First-principles data

Crystal; Space group; System; Method; Remark; Result
Cs2LiCrI6; #164; selenium-on-iodine substitution, 1 in 18; HSE06+SOC; doubtful; "theoretical largest Eg near the Fermi energy 1.360 eV; theoretical E_LUMO − E_HOMO 1.360 eV; total spin magnetic moment of the cell 8.057 Bohr magnetons; maximum atom-resolved spin moment 3.259 Bohr magnetons; max. abs. orbital moment on a single atom 0.090 Bohr magnetons"
CoIr2Ni3GeSi5; Pmm2; -; r²SCAN; -; "near-Fermi-level density of states (DOS, window half-width ≈ 0.4 eV) 0.286 states/eV per atom; spin polarization P close to the Fermi level -11.89 %; maximum atom-resolved spin moment 0.673 Bohr magnetons; enthalpy of mixing ΔH_mix from the Pmm2 end members Co3Ni3GeSi5 and Ir3Ni3GeSi5 8.634 meV per atom"